Simulation summary

compound  symmetry  case  method  remark  result
gaseous WCl2Br3  -  name: tribromodichlorotungsten  ωB97M-V without VV10//ωB97X-D3(BJ)  -  dipole moment 0.64 D
α-cristobalite SiO2(101) with a single-silanol density of 4.9 nm⁻²  -  band of the O-H stretch of weakly hydrogen-bonded OH bonded to Si (the higher in wavenumber of 2 such; one mode per cell) at the reacting site before the step Hf-O-H* + HfCl4 → Hf-O-HfCl3* + HCl (earlier: HfCl4 binds at O-H and loses Cl as HCl, then H2O replaces the grafted group's Cl with OH, releasing HCl (three times)), cell covering 1.6 square nanometres  r²SCAN+rVV10  such values missed their lab check in r2SCAN+rVV10; rough for a hydrogen-bonded group  anharmonic wavenumber (Morse estimate) 3554 cm-1
atomic Br adsorbate on the NbSi2(10-12) surface with Si termination  -  -  detailed balance with unit sticking on rev-vdW-DF2  this method missed its lab check on binding energies  log10 of the desorption rate constant in s⁻¹ (200 °C) -20.1; log10 of the desorption rate constant in s⁻¹ (300 °C) -14.1; log10 of the desorption rate constant in s⁻¹ (400 °C) -10.0
gaseous SeEt2  -  name: diethylselenium  r²SCAN-D4//ωB97X-D3(BJ)  not checked against measurements  adiabatic ionization energy 7.87 eV
an isolated pair of neutral Fe and Pt atoms  -  lowest electronic state found, classical scattering by the repulsive part of the potential, by centre-of-mass energy  scalar-relativistic ωB97M-V  not checked against measurements  momentum-transfer cross section (at 100 eV) 4.16 Å²; momentum-transfer cross section (at 300 eV) 2.71 Å²; momentum-transfer cross section (at 1000 eV) 1.58 Å²; momentum-transfer cross section (at 3000 eV) 0.885 Å²
Pt2Si  I4/mmm  -  PBEsol + Boltzmann transport  the same calculation in r2SCAN missed its lab check  electron mean free path at 295 K, as ρλ over the phonon-limited resistivity (along a) 37.0 nm; electron mean free path at 295 K, as ρλ over the phonon-limited resistivity (along c) 18.4 nm; current-weighted electron mean free path at 295 K (along a) 40.9 nm; current-weighted electron mean free path at 295 K (along c) 28.5 nm
Ru/o-Hf0.5Zr0.5O2/Ru stack in short circuit ((111)-oriented Pca2_1 film, (0001)-oriented metal)  -  6 cation planes thick, ordered alloy, hcp Ru strained to fit the film, abrupt single-domain model, polarization counted from cubic fluorite, with 1/2 F added for each outermost cation at its top interface, at the top electrode  LDA on r²SCAN+rVV10 geometries  the same calculation in r2SCAN+rVV10 missed its lab check; includes any change in the interface's bonding  change in the electron barrier on polarization switching (pointing away from the electrode minus toward it) -0.31 eV
non-polar orthorhombic HfO2 (space group Pbcn) doped with 50 cat.% Zr  -  no applied stress, one SQS realization with cell contents Hf16Zr16O64  r²SCAN+rVV10  -  effective coordination number of Zr 5.8; mean bond length of Zr 2.095 Å; effective coordination number of Hf 5.8; mean bond length of Hf 2.082 Å; effective coordination number of O 2.9; mean bond length of O 2.088 Å
gas-phase reaction Mo(MeCp)(CO)2(NO) + H2 → MoH(CO)2(NO) + MeCpH  -  -  transition-state theory on ωB97M-V//PBE0-D3(BJ)  not checked against measurements; the saddle lies below the separated products; oxidative addition wasn't searched  log10 of the rate per molecule in s⁻¹ under 100 Pa of the co-reactant (200 °C) -23.1; log10 of the rate per molecule in s⁻¹ under 100 Pa of the co-reactant (300 °C) -18.1; log10 of the rate per molecule in s⁻¹ under 100 Pa of the co-reactant (400 °C) -14.8
amorphous SiO2 with an amorphous HfO2 overlayer (model #2)  -  Si atom (bonded to 4 O at 1.58 to 1.65 Å; 0.8 Å into the amorphous SiO2 from the interface) in a stack  HSE06 ΔSCF  atoms' shifts narrowly missed their lab check; one small model of the interface; the frozen core made Si's shifts 12% too large in test molecules  core-level Si 2p binding-energy shift (relative to the mean line inside the amorphous SiO2) -0.74 eV
MgO  Fm-3m  point defect Ar_i  r²SCAN  the guest may have taken a host atom's site  Bader charge of the Ar atom (defect charge +2) -0.15 e
N3≡Ga• dangling bond near the Si3N4/Al0.25Ga0.75N polar-face interfaces  -  0.6 Å into the Al0.25Ga0.75N from interface 1, the metal face, (0001), of Al0.25Ga0.75N against Si3N4, total charge 0, reaction: among the atoms of Ga• + HF, a step that breaks Al-H and N-H and forms H-H  r²SCAN + transition-state theory with a kT/h prefactor  one path at one site in one model; a more direct path may be much lower; a carrier stays in the bands, so the reacting atoms have another charge; not checked against measurements  log10 of the zero-point-corrected forward rate per second (at 125 °C) 2.5; log10 of the zero-point-corrected forward rate per second (at 400 °C) 7.0
Ge(100)-(2×1):H with H–Ge–Ge–H dimers  -  Mo atom (in ClMoO2; bonded to 2 O and Cl, and to Ge of the surface) of the adsorbed product of the step Ge-H* + MoO2Cl2 → Ge-MoO2Cl* + HCl, 0.78 nm⁻² coverage  r²SCAN on r²SCAN+rVV10 geometries  the product may have lower forms; less sure, as electrons probably drifted into a level that the hole pulls down  Bader charge of Mo (with the core hole, counting its charge) 1.68 e; adsorbate's gain of Bader electrons with the core hole (which overstates the charge transfer) 0.87
indium gallium oxide (amorphous, 3 In per 1 Ga)  -  O atom (of a hydroxyl; neighbours In at 2.08 Å (which has 5 O), In at 2.19 Å (6 O); H at 0.970 Å; 0.97 Å from the defect) at interstitial H (charge +1; as a hydroxyl; nearest metals In at 2.6 Å, In at 2.6 Å, Ga at 2.8 Å, In at 2.8 Å and In at 3.2 Å), broadening = 1 eV, energy calibrated to expt. ZnO peak  LAK with a full core hole on r²SCAN geometries  not checked against measurements; a learned potential made the glass; includes a lasting rearrangement of the glass  peak cross-section of the O K-edge absorption (1st of 3 peaks) 1.53 Mb; peak cross-section of the O K-edge absorption (2nd of 3 peaks) 0.71 Mb; peak cross-section of the O K-edge absorption (3rd of 3 peaks) 0.42 Mb
initial complex of MoI4 with Al(CH3)3 on the gas-phase ligand-exchange pathway to Mo(CH3)I3 + Al(CH3)2I  -  2S+1 = 3  ωB97X-D3(BJ)  -  Mo-I distance (bond that the reaction breaks) 2.56 Å; Mo-I Mayer bond order (bond that the reaction breaks) 1.12; Al-C distance (bond that the reaction breaks) 1.97 Å; Al-C Mayer bond order (bond that the reaction breaks) 1.04; Mo-C distance (bond that the reaction forms) 3.76 Å; Mo-C Mayer bond order (bond that the reaction forms) 0.03
tetragonal Hf0.5Zr0.5O2 (P42/nmc) whose cation sites are 6.25% Y and 3.12% Ce and whose O sites are 1.56% vacant for charge compensation  -  no applied stress, one SQS realization with cell contents Zr15Hf14Y2CeO63  r²SCAN+rVV10  -  mean Bader charge of Y 2.26 e; mean Bader charge of Hf 2.73 e; mean Bader charge of Zr 2.70 e; mean Bader charge of Ce 2.42 e; mean Bader charge of O -1.36 e
Rh(CH2CHCH)(CO)2 adsorbed on Rh(111) precovered with 9.9 O per nm²  -  1.01 nm² cell  rev-vdW-DF2  this method missed its lab check on clean surfaces; the layer rearranges into a higher form than its reference, and a lower one may exist; the search may have missed a lower arrangement of the layer  formation energy (against Rh(s), CH4(g), H2O(g) and H2(g)) 7.25 eV
GaP  F-43m  Mn on Ga's site at the P core of the 30° Shockley partial, Burgers vector 1/6⟨112⟩, line along ⟨110⟩, glide plane (111), core structure: glide set, with its core atoms paired along the line, one defect per 15.4 Å of line  HSE06 on r²SCAN geometries  not checked against measurements; includes the potential of a charged line, which depends on the cell  transition level above the bulk valence band (0/-1, at the core) 0.42 eV
F-terminated Si(110) (one F per surface Si atom)  -  etch step (*Si)(*SiF)SiF2 + HF(g) → (*Si)SiF3 + *SiHF (HF breaking the Si-Si chain bond; once the site has reacted with 1 F2), computational cell spanning 1.25 nm² in the surface plane  r²SCAN+rVV10  -  change in the cell's outward dipole (at the transition state, from the surface before the step) 0.02 e Å; Hirshfeld charge of the reacting F atom (at the transition state) -0.10 e; Hirshfeld charge of the reacting H atom (at the transition state) 0.07 e; change in the cell's outward dipole (with the products adsorbed, from the surface before the step) 0.02 e Å
interstitial H2 molecule in a-InZnO with In:Zn = 2:1  -  relative to H2 in the gas phase, Fermi level at the CBM, averaged over positions next to voids  HISS  a learned potential made the glass; not checked against measurements  formation energy (charge 0, where H2 splits as it settles) -0.31 eV; formation energy (charge 0, where H2 stays whole) 0.27 eV
gas-phase dissociation AlF3(PMe3)⁺ (in loosely held pieces) → AlF2(PMe3)⁺ + F  -  -  ωB97M-V//ωB97X-D3(BJ)  not checked against measurements  dissociation energy at 0 K 3.59 eV
bond scission in CH3NCH* giving CH3N* and CH* on the Si-terminated (111) facet of CoSi2 bearing 13.5 Si adatoms per nm²  -  1.12 nm² of surface per periodic cell  rev-vdW-DF2  this method missed its lab check on clean surfaces' barriers; the surface itself rearranges  activation barrier from the adsorbed reactant 1.22 eV; reverse activation barrier from the separately adsorbed products 2.02 eV; energy of the transition state less that on the clean surface, both relative to the gas -0.31 eV
[Ga(C2H3O2)(H2O)5]²⁺ in aqueous solution  -  octahedral, singlet, ligand bound by 1 carboxyl O; ligand, in any protonation state: acetate  B3LYP-D4/C-PCM with 12 explicit outer waters  a structure keeps a stray imaginary mode  mean bond length from Ga to the ligand's carboxyl O 1.998 Å; mean bond length from Ga to water 2.001 Å; number of hydrogen bonds donated to the outer waters 9; number of hydrogen bonds accepted from the outer waters 2
polar orthorhombic (Pca21) Hf0.5Zr0.5O2  -  (001) film, 0% epitaxial strain, one Hf16Zr16O64 SQS supercell  r²SCAN+rVV10  -  volume per cation site 33.49 Å³; mean polar displacement of the anions from their fluorite sites 0.287 Å; mean in-plane stress (positive if tensile) 0.0 GPa
AlH2I adsorbed on Al-terminated γ-TiAl(110)  -  -  detailed balance with unit sticking on optB88-vdW//rev-vdW-DF2  the same calculation in rev-vdW-DF2 missed its lab check on binding energies; a bond is so stretched that an adsorbate may be little more than its pieces  log10 of the desorption rate constant in s⁻¹ (200 °C) -5.1; log10 of the desorption rate constant in s⁻¹ (300 °C) -1.2; log10 of the desorption rate constant in s⁻¹ (400 °C) 1.5
TiN(111) with a complete O monolayer at the would-be N positions and 1/3 ML of H bound to O  -  surface O atom (bonded to 3 Ti, and to Al of the adsorbate; level with the adsorbate-free surface's top heavy atom) beside intact adsorbed AlMe3, 1.08 nm⁻² coverage  r²SCAN+rVV10  an idealized termination  bond length O-Ti 2.07 Å; bond length O-Al (to the adsorbate) 1.91 Å
glassy InGaZnO4  -  Zn atom (bonded to 4 O; 1.63 Å from the defect) at an O vacancy (charge +2; the missing O was bonded to 2 Ga and 1 Zn; nearest metals Zn at 1.6 Å, Ga at 2.3 Å, Ga at 2.3 Å, Ga at 2.6 Å and Ga at 3.2 Å)  LAK on r²SCAN geometries  such values missed their lab check; a learned potential made the glass  quadrupole coupling C_Q of ⁶⁷Zn -30.1 MHz
Ir  Fm-3m  freestanding 0.68 nm (110) film, 5-atomic-layer slab, ordered N adsorption on the top side at a coverage of 9.5 × 10¹⁴ atoms/cm², conduction along [001] at 300 K  PBEsol on rescaled r²SCAN geometries  not checked against measurements; for the clean film: functionals differ widely on its moments  ratio to the clean film's ballistic conductance (along the same crystal direction) 0.694
tetragonal (P42/nmc) Hf0.5Zr0.5O2 with Sc on 6.25% of the cation sites and compensating vacancies on 1.56% of the O sites  -  clamped to the polar phase's (001) plane at 0% biaxial strain, in its own lowest orientation, one quasi-random Hf15Zr15Sc2O63 cell  r²SCAN+rVV10  -  density 7.987 g/cm³; effective polar phonon frequency 176 cm-1
amorphous MoO3 with 4.1 OH/nm² (model of the native oxide on Mo)  -  reaction O-H* + MoCp2H2 → O-MoH(C5H5)2* + H2 (MoCp2H2 = bis(cyclopentadienyl)dihydridomolybdenum), cell footprint 1.46 nm²  optB88-vdW//r²SCAN+rVV10  not checked against measurements; one patch of a glass that a learned potential made  reaction energy (from the separated reactants to the separated products) -1.54 eV
gaseous TiCl(NMe2)  -  name: chloro(dimethylamido)titanium  B2GP-PLYP-D3(BJ)//ωB97X-D3(BJ)  the singlet is spin-contaminated, so the true gap is probably about twice this  electronic energy of the singlet relative to the triplet 0.40 eV
β-phase Ga2O3 (C2/m) doped on O sites to H/(H + O) = 1.67 at.% (9.5×10²⁰ H atoms/cm³)  -  uncharged dopants in a regular array, each next to 3 gallium atoms (1 in tetrahedral positions), r2SCAN lattice as before doping, mirror-only site symmetry, SOC ignored  HSE06 on r²SCAN geometries  not checked against measurements; another form is close in energy, and other methods may prefer it  band velocity relative to the undoped band's (corrected for the array's band folding, at the Fermi surface) 0.84; spectral weight kept by the unfolded band (at the Fermi surface) 83 %; share of the band on H (at the Fermi surface) 0.5 %; share of the band on the replaced atom before doping (at the Fermi surface) 0.9 %